Calculated properties

Formula  Space group  Method  Result
HgCdI4  I-4, tetragonal  r2SCAN  shear modulus 4 GPa; Young modulus 11 GPa
Cu5Te4  Pmm2  r2SCAN  mean atomic volume 21.4 A^3/atom
ReIrSi3  Pbcn  r2SCAN  net magnetic moment μ 0.00 μB/atom
ScMgAg2  Fm-3m, cubic  r2SCAN  room-temperature resistivity 13.8 μΩ cm